{"compound": "monolayer PtSe2 on a polar monolayer of α-In2Se3-type Ga2S3", "system": "1×1 on 1×1 cells, the polar layer strained to fit, the polar layer's dipole away from PtSe2, which lies on its sixfold side", "method": "rev-vdW-DF2", "remark": "not checked against measurements; sensitive to the choice of valence shells", "interlayer binding energy [meV/Å^2]": 19.87, "interlayer distance between facing atomic planes [Å]": 2.780}
{"compound": "InGaZnO₄ in the amorphous state", "system": "O atom (neighbours Ga at 1.85 Å (which has 4 O), Zn at 2.07 Å (5 O), Zn at 2.12 Å (5 O), In at 2.18 Å (6 O)), pristine structure from quench run 6, 1 eV line broadening, absolute energy scale set by the measured peak of ZnO", "method": "LAK with a full core hole on r2SCAN geometries", "remark": "not checked against measurements; a learned potential made the glass", "cross section at the 1st of 2 maxima in the O K-edge NEXAFS spectrum [Mb]": 1.26, "oxygen K-edge photoabsorption cross section at peak 2 of 2 [Mb]": 0.76}
{"compound": "hafnon (HfO₄Si)", "system": "Cd incorporated on the Si sublattice", "method": "r2SCAN with HSE06 band edges + a polaron self-interaction correction", "remark": "may be too deep; the host's gap may be too narrow; the carriers probably lie mostly on the host's atoms", "(−1/−2) thermodynamic transition level above the valence band edge [eV]": 2.41, "(−1/−2) thermodynamic transition level below the conduction band edge [eV]": 4.83}
{"compound": "hydroxylated monoclinic HfO2(-111), with 2.3 terminal OH, 2.3 bridging OH and 2.3 H2O per nm²", "system": "one impact of a neutral 50 eV Ar atom, projectile launched perpendicular to the surface, aimed to miss hydrogen at height 0.2 Å by 1.16 Å and oxygen at depth 0.3 Å by 1.18 Å, 0 K substrate, negative depths lie above the highest host atom", "method": "r2SCAN molecular dynamics", "remark": "one trajectory, not a mean", "r(projectile–nearest atom) at t = 0.8 fs [Å]": 2.96, "r(projectile–nearest atom) at t = 5 fs [Å]": 2.38, "r(projectile–nearest atom) at t = 9.2 fs [Å]": 1.87, "r(projectile–nearest atom) at t = 13.4 fs [Å]": 1.63, "r(projectile–nearest atom) at t = 17.8 fs [Å]": 1.68, "r(projectile–nearest atom) at t = 22.7 fs [Å]": 1.99}
{"compound": "an N vacancy near the interface of Si3N4 on GaN(1-100)", "system": "1.6 Å into the GaN from interface 2, at a site bonded to 4 Ga", "method": "HISS", "remark": "one site in one model; not converged with the cell's size; the same calculation in HSE06 missed its lab check", "effective electron correlation energy, U_eff, of the defect in charge state +2 [eV]": -0.12}
{"compound": "(1̄11)-oriented monoclinic ZrO₂ after surface hydroxylation (4.5 × 10¹⁴ OH/cm² in bridging sites)", "system": "surface Zr atom (bonded to 6 O, and to S of the adsorbate; 1.6 Å below the adsorbate-free surface's top heavy atom) beside intact adsorbed PhSH, surface coverage 0.75 nm⁻²", "method": "r2SCAN ΔSCF on r2SCAN+rVV10 geometries", "remark": "its lab check passed, but had no case like this; at best metastable, as a reacted form is lower; less sure for a transition metal in a compound", "Zr 3d5/2 CLS relative to the substrate component [eV]": -0.31, "initial-state term of ΔEB(Zr 3d5/2) relative to the substrate line [eV]": -0.35, "final-state contribution to the Zr 3d5/2 core-level shift relative to the substrate peak [eV]": 0.04}
{"compound": "the reaction (CH3)2NNH2* → CH3N(CH2)NH2* + H* on Rh(111) precovered with 7.9 NH per nm²", "system": "1.01 nm² cell", "method": "r2SCAN+rVV10//rev-vdW-DF2", "remark": "the same calculation in rev-vdW-DF2 missed its lab check on clean surfaces' barriers; the barrier may be too high, as the path starts above the reactants' lowest state; the slab's lower magnetic state isn't used", "forward barrier Ea,fwd, referenced to the adsorbed reactant [eV]": 1.23, "transition-state level on the energy profile, with the gas-phase reactant as zero [eV]": 0.48}
{"compound": "α-cristobalite SiO2(101) with 4.9 single silanols per nm²", "system": "band of the bend of OH bonded to Ga and Hf (mixed with the Hf-O stretch of O bonded to Ga and Hf; Hf-O stretch of OH bonded to Hf; one mode per cell) at the reacting site after the step Hf-O-H* + GaMe3 → Hf-O-GaMe2* + CH4 (earlier: HfCl4 binds at O-H and loses Cl as HCl, then H2O replaces the grafted group's Cl with OH, releasing HCl (three times)), 1.6 nm² cell", "method": "rev-vdW-DF2", "remark": "such values missed their lab check in r2SCAN+rVV10; the product may have lower forms", "harmonic vibrational wavenumber ν̃ [cm^-1]": 629}
{"compound": "amorphous In-Ga-Zn-O (In:Ga:Zn = 3:1:1)", "system": "O atom (bonded to 2 Ga and 1 Zn at 1.82 to 1.99 Å), pristine structure from quench run 6", "method": "r2SCAN with semicore states", "remark": "such values missed their lab check; a learned potential made the glass", "¹⁷O NMR quadrupolar coupling parameter C_Q [MHz]": 4.05}
{"compound": "hexagonal GaN", "system": "Fe incorporated on the Ga sublattice next to Sn incorporated on the Ga sublattice, charge 0, spin 2, about Cs symmetry, nucleus: N with 2 Ga at 1.92 Å, 1 Sn at 2.00 Å and 1 Fe at 2.10 Å, 2.1 Å from the atom with the most spin", "method": "r2SCAN on HSE06 geometries", "quadrupolar coupling constant CQ for nitrogen-14 [MHz]": -1.57, "spin-up minus spin-down electron count in the atom's Voronoi cell [electrons]": 0.060}
{"compound": "AlMe2(OiPr) adsorbed on Si(100)-(2×1), with one NH2 and one H on each dimer, and every NH2 on the same side of the row", "system": "0.85 intact molecules per nm²", "method": "r2SCAN+rVV10", "shortest bond from adsorbate Al to surface N [Å]": 2.02, "shortest H···O hydrogen-bond distance (surface N-H donor) [Å]": 1.96, "largest Δd(Al-O) on adsorption [Å]": 0.066, "largest Δd(Al-C) on adsorption [Å]": 0.033}
{"compound": "Ru(0001) surface with a 1/4 ML p(2×2) oxygen adlayer in hcp hollow sites", "system": "C atom (in a molecule with no bond to the surface; bonded to 3 H and Si; 1.5 Å above the adsorbate-free surface's top heavy atom) of intact adsorbed SiMe3(OMe), surface coverage 0.99 nm⁻²", "method": "r2SCAN ΔSCF on r2SCAN+rVV10 geometries", "remark": "its lab check passed, but had no case like this", "C 1s core-level binding energy relative to EF (calibrated against one experimental peak) [eV]": 283.82}
{"compound": "SiH₃N(CH₃)₂* → SiH₂N(CH₃)₂* + H* on CoSi(100) (Co/Si-terminated) with 3.2 nm⁻² of preadsorbed N,N'-dimethylacetamidinate", "system": "1.56 nm² cell, Me-amd: N,N'-dimethylacetamidinate", "method": "harmonic transition-state theory on optB88-vdW//rev-vdW-DF2", "remark": "the same calculation in rev-vdW-DF2 missed its lab check on clean surfaces' barriers; it may split as it lands; the layer has a lower arrangement that the search missed; may be too fast, as any rise to the separated fragments isn't counted", "base-10 logarithm of the forward reaction rate constant in s⁻¹ at 200 °C": 11.6, "base-10 logarithm of the forward reaction rate constant in s⁻¹ at 300 °C": 11.9, "base-10 logarithm of the forward reaction rate constant in s⁻¹ at 400 °C": 12.1}
{"compound": "the gas-phase oxidative addition RhCp + Cl2 → RhCpCl2", "method": "ωB97X-D3(BJ)", "Cl–Cl distance of the broken bond in the product [Å]": 3.26, "Mayer bond index of the former Cl–Cl bond in the product": 0.02, "Rh-Cl distance in the product (new bond) [Å]": 2.26, "BO_Mayer(Rh–Cl) of the new bond in the product": 0.88, "Rh Hirshfeld charge (product) [e]": 0.40}
{"compound": "bixbyite In₂O₃ exposing an adsorbate-free (111) plane", "system": "surface O atom (bonded to 3 In, and to C of the adsorbate; 0.1 Å above the adsorbate-free surface's top heavy atom) beside intact adsorbed acetic acid, surface coverage 0.56 nm⁻²", "method": "r2SCAN ΔSCF on r2SCAN+rVV10 geometries", "remark": "at best metastable, as a reacted form is lower", "binding energy Eb of the oxygen 1s level with respect to the vacuum level of the surface without adsorbates (calibrated to one measured line) [eV]": 535.50, "O 1s CLS relative to the substrate component [eV]": 0.56, "initial-state term of ΔEB(O 1s) relative to the substrate line [eV]": -0.02, "final-state contribution to the O 1s core-level shift relative to the substrate peak [eV]": 0.58}
{"compound": "fluorine-passivated α-Al₂O₃(0001) with 15.3 fluorine atoms per nm²", "system": "ligand transfer F* + TiCl4 → Cl* + TiFCl3, which hands Cl to a top Al atom (originally bonded to 3 O and 3 F; already with 2 Cl in place of as many F), lateral cell area of 1.37 nm²", "method": "rev-vdW-DF2//r2SCAN+rVV10", "remark": "not checked against measurements", "adsorption energy of the unreacted molecule (negative = exothermic) [eV]": -0.31}
{"compound": "Ru-site Re in amorphous Ru₇₂B₂₈", "system": "averaged over sites", "method": "PBEsol on r2SCAN geometries", "remark": "the same calculation in r2SCAN missed its lab check; a learned potential made the glass; sites were chosen for an easy hop of the host's atom", "Q − Q_self for the vacancy hop, with Ru as the self-diffusing atom (barrier difference less binding) [eV]": 0.11}
{"compound": "transition state of the gas-phase addition Mo((CH3)3CN)2Cl2 + HI → Mo((CH3)3CNH)((CH3)3CN)Cl2I", "system": "singlet reaction channel", "method": "ωB97X-D3(BJ)", "absolute value of the imaginary frequency [cm^-1]": 729, "Σq_Hirshfeld (atoms of reactant 1) [e]": 0.19}
{"compound": "amorphous In-Zn-O with In:Zn = 1:2", "system": "O atom (neighbours Zn at 1.98 Å (which has 4 O), Zn at 1.99 Å (4 O), Zn at 2.00 Å (4 O), In at 2.08 Å (5 O); 2.38 Å from the defect) at an O vacancy (charge +2; the missing O was bonded to 2 In and 2 Zn; nearest metals In at 2.4 Å, Zn at 2.5 Å, Zn at 2.7 Å, In at 2.8 Å and Zn at 2.9 Å)", "method": "LAK ΔSCF on r2SCAN geometries", "remark": "not checked against measurements; a learned potential made the glass; includes a lasting rearrangement of the glass; without the cell's charged background, about 0.2 eV higher per unit of positive charge", "O 1s binding energy relative to the average for oxygen in the defect-free film [eV]": 0.11}
{"compound": "CN₄Si₂", "space_group": "Aea2", "system": "Bi incorporated on the C sublattice", "method": "HSE06", "remark": "this method missed its lab check on levels", "zero-phonon transition energy for electron capture by the q = 0 defect [eV]": 3.54, "E_rel (e⁻ capture at q = 0) [eV]": 0.71, "mean phonon energy Eph for capture of an electron by the 0 charge state [meV]": 92, "lower limit on the Huang–Rhys factor for electron capture by a center of charge 0": 7.7, "classical ΔEb for nonradiative electron capture at charge 0 [eV]": 2.83, "Eem (radiative e⁻ capture, initial charge 0) [eV]": 2.83}
{"compound": "CH₃CH₂I* dissociation to CH₂CH₂I* + H* on PF₃/Mo(110) with 3.6 PF₃ species/nm²", "system": "simulation cell of 1.12 nm² in the surface plane", "method": "harmonic transition-state theory on optB88-vdW//rev-vdW-DF2", "remark": "the same calculation in rev-vdW-DF2 missed its lab check on clean surfaces' barriers; the saddle is mainly another motion than the bond's breaking; further bonds break past the saddle", "base-10 logarithm of the forward reaction rate constant in s⁻¹ at 200 °C": 9.9, "base-10 logarithm of the forward reaction rate constant in s⁻¹ at 300 °C": 10.3, "base-10 logarithm of the forward reaction rate constant in s⁻¹ at 400 °C": 10.6, "log₁₀(k_−1/s⁻¹), reverse step, per site with θ = 1 for each reacting adsorbate, T = 300 °C": 7.9}
{"compound": "gas-phase protolysis Pt(CH3)2(cod) + (CH3)3CNH2 → Pt((CH3)3CNH)(CH3)(cod) + CH4", "system": "cod: 1,5-cyclooctadiene", "method": "transition-state theory with Eckart tunneling on r2SCAN-D4//ωB97X-D3(BJ)", "remark": "the same calculation in ωB97M-V missed its lab check on rates", "log10 of the high-pressure-limit rate constant (cm³ molecule⁻¹ s⁻¹) at 100 °C": -36.0, "log10 of the high-pressure-limit rate constant (cm³ molecule⁻¹ s⁻¹) at 200 °C": -32.1, "log10 of the high-pressure-limit rate constant (cm³ molecule⁻¹ s⁻¹) at 300 °C": -29.3, "log10 of the high-pressure-limit rate constant (cm³ molecule⁻¹ s⁻¹) at 400 °C": -27.3}
{"compound": "amorphous In-Ga-Zn-O (In:Ga:Zn = 2:1:3)", "system": "Ga atom (bonded to 4 O; 3.46 Å from the defect) at interstitial H (charge -1; as a hydroxyl; nearest metals Zn at 2.3 Å, Zn at 2.3 Å, Zn at 2.5 Å, Zn at 2.6 Å and Zn at 2.8 Å)", "method": "r²SCAN", "remark": "such values missed their lab check; a learned potential made the glass; metals trap two of the electrons, and in HSE06 such forms are almost never as stable as charge +1; includes a lasting rearrangement of the glass", "⁷¹Ga QCC (C_Q) [MHz]": 7.3, "electric field gradient asymmetry parameter": 0.59}
{"compound": "amorphous In-Ga-O with In:Ga = 3:1", "system": "O atom (bonded to 2 In and 2 Ga; 2.58 Å from the defect) at an O vacancy (charge 0; the missing O was bonded to 3 In and 1 Ga; nearest metals In at 1.8 Å, In at 2.0 Å, Ga at 2.1 Å, In at 2.7 Å and Ga at 3.7 Å)", "method": "HSE06 on r2SCAN geometries", "remark": "such values missed their lab check; a learned potential made the glass; it may ionize in a larger cell", "¹⁷O NMR quadrupolar coupling parameter C_Q [MHz]": 3.07}
{"compound": "adsorbed Cl₂ on rutile TiO₂(110) after fluorination to 5.2 terminal plus 5.2 bridging F per nm²", "system": "0.87 intact molecules per nm²", "method": "r2SCAN+rVV10", "remark": "the surface is metastable, as it has a lower form", "minimum nonbonded Cl(ads)···Ti(surf) distance [Å]": 4.04, "largest change in chlorine-chlorine bond length on adsorption [Å]": 0.004}
{"compound": "amorphous In-Ga-Zn-O (In:Ga:Zn = 2:3:1)", "system": "In atom (with a share of the trapped electrons; neighbours O at 2.18, 2.21, 2.22 and 2.22 Å; H at 2.14 Å; nearest metal Ga at 2.60 Å; 1.55 Å from the defect) at an O vacancy holding one H (charge -1; as H on metal; the missing O was bonded to 1 In, 2 Ga and 1 Zn; nearest metals In at 1.6 Å, Ga at 2.0 Å, Ga at 2.1 Å, Zn at 2.7 Å and Ga at 3.5 Å)", "method": "r2SCAN ΔSCF", "remark": "not checked against measurements; a learned potential made the glass; it may ionize in a larger cell; metals trap two of the electrons, and in HSE06 such forms are almost never as stable as charge +1; without the cell's charged background, about 0.2 eV higher per unit of positive charge", "In 3d binding energy relative to the average for indium in the defect-free film [eV]": -0.59}
{"compound": "clean Pd(111)", "system": "ordered monolayer of the thiol C6H6S (R-SH → RS* + ½ H2, R = phenyl), 5.09 × 10¹⁴ molecules/cm², 2 per cell", "method": "rev-vdW-DF2", "remark": "this kind of calculation missed its lab check; r2SCAN+rVV10's magnetism here may be an artefact; such tilts were far too large", "average chain tilt angle with respect to the surface normal [°]": 12}
{"compound": "fluorinated wurtzite ZnO(10-10), with 11.9 F per nm²", "system": "etch step *ZnF + HF(g) → *ZnF-F + H (on 1 O), where F is shared with Zn and Zn (HF splitting its H-F bond), at a site with one Zn that starts bonded to O at 1.88, O at 1.93, O at 1.99 and F at 2.05 Å, 1.34 nm² cell", "method": "r2SCAN+rVV10", "remark": "the surface is metastable, as it has a lower form", "ZPE correction to the reactant adsorption energy [eV]": 0.08, "zero-point energy difference, product minus isolated reactants [eV]": 0.11}
{"compound": "amorphous In-Ga-Zn-O (In:Ga:Zn = 1:2:1)", "system": "O atom (neighbours Ga at 1.84 Å (which has 4 O), In at 2.02 Å (4 O), In at 2.32 Å (6 O)), pristine structure from quench run 6, 1 eV line broadening, absolute energy scale set by the measured peak of ZnO", "method": "LAK with a full core hole on r2SCAN geometries", "remark": "not checked against measurements; a learned potential made the glass", "cross section at the 1st of 4 maxima in the O K-edge NEXAFS spectrum [Mb]": 1.21, "oxygen K-edge photoabsorption cross section at peak 2 of 4 [Mb]": 0.66, "O K-edge absorption cross section at the 3rd of 4 peaks [Mb]": 0.71, "photoabsorption cross-section σ at O K-edge peak 4 of 4 [Mb]": 0.55}
{"compound": "wet-etch step in which aqueous OH⁻ breaks the Sn-O bond of the SnO cluster model Sn(OH)-OSnOH", "system": "hydrolysis reaction, 3 additional explicit waters, etchant concentration 1 mol/L", "method": "ωB97M-V/SMD//B3LYP-D4", "remark": "this method missed its lab check; no saddle was found, so a constrained structure stands in for it; includes the metal's uptake of water; the metal may hold too few waters; forms with a further bridge, which can be much lower, were left out", "ΔG(separated reactants → TS) at 25 °C for Sn–O rupture [kJ mol⁻¹]": -70.6}
{"compound": "wet-etch step in which aqueous HF₂⁻ breaks the Si-Ge bond of the SiGe cluster model Si(OH)₃-Ge(GeH₃)₃", "system": "3 additional explicit water molecules, 1 M etchant, associative mechanism", "method": "r2SCAN-D4/SMD//B3LYP-D4", "remark": "this method missed its lab check", "Gibbs energy change ΔG for forming the prereaction complex from the separated reactants at 25 °C [kJ mol⁻¹]": -6.1, "Gibbs energy of activation Δ‡G for TS1 measured from the isolated reactants (formation of the Si-F bond, 25 °C) [kJ mol⁻¹]": 49.1, "Gibbs free energy of the first intermediate (adduct) relative to the separated reactants at 25 °C [kJ mol⁻¹]": 21.7, "G_rel(TS2) at 25 °C (Si–Ge bond rupture, isolated reactants = 0) [kJ mol⁻¹]": 17.9, "relative free energy of the bond-cleaved second intermediate bearing a new group on its center (25 °C, sum of isolated reactants set to zero) [kJ mol⁻¹]": -21.8, "free energy of the third transition state (3 hydrogen transfers) relative to the isolated reactants at 25 °C [kJ mol⁻¹]": -4.3}
{"compound": "4H-CSi", "space_group": "P6₃mc", "system": "Ti incorporated on the Si sublattice next to a native C interstitial, 4H polytype, charge +2, on the Si site with 4 C at 1.88 to 1.89 Å and the C site with 4 Si at 1.89 Å, atom: Ti with 6 C at 1.98 to 2.80 Å and 3 Si at 2.62 to 2.64 Å, part of the defect", "method": "HSE06 ΔSCF on r2SCAN geometries", "remark": "such values missed their lab check, which had only other elements", "Ti 2p core-level binding energy shift relative to substitutional Ti on the Si site in charge state 0 [eV]": 0.69}